First-principles data

1. ZrCuGe(100) surface (space group Pnma), terminated by Zr over Cu: DFT-r2SCAN surface energy σ 2.12 J/m^2
2. EuRh2P2(101) surface (space group I4/mmm), terminated by P over Rh: DFT-r2SCAN surface energy σ 0.95 J/m^2
3. zinc blende Si0.5Ge0.5, Ge monovacancy next to B on the Si site, an ordered alloy: DFT-HSE06 (remark: B_Si–v_Ge(0) can rearrange into a lower defect; B_Si(-1) can rearrange into a lower defect; v_Ge(0) can rearrange into a lower defect) association energy (> 0 is attractive) for B_Si^- + V_Ge^0 + h⁺ → (B_Si-V_Ge)^0 0.61 eV
4. HgZnS2 (space group Pmn21), interstitial H, in the growth that favours it most: r2SCAN with HSE06 band edges formation energy in the +1 charge state with the Fermi level at the valence band maximum 0.23 eV, formation energy in the 0 charge state with the Fermi level at the valence band maximum 1.71 eV, formation energy in the -1 charge state with the Fermi level at the valence band maximum 3.75 eV
5. Mg3ZnO4 (space group Pm-3m), self-trapped hole: DFT-r2SCAN self-trapping energy 0.10 eV, energy level above the valence band maximum 1.09 eV, structural distortion energy ΔE_dist 0.99 eV
6. BaSi0.5Ge0.5O3 (space group P2_12_12_1), disordered solid solution: DFT-HSE06 calculated band gap 5.76 eV
7. SrGaGe(0001) surface (space group P6_3/mmc), terminated by Sr over Ga and, on the other side, terminated by Ga over Ge: DFT-r2SCAN surface energy γ̄ (mean of top and bottom surfaces) 0.86 J/m^2, average isotropic surface stress (positive = tensile) 0.6 N/m
8. ordered Hg0.25Zn0.75S(110) surface (space group Pmn2_1), terminated by HgS over ZnS: DFT-r2SCAN surface energy σ 0.40 J/m^2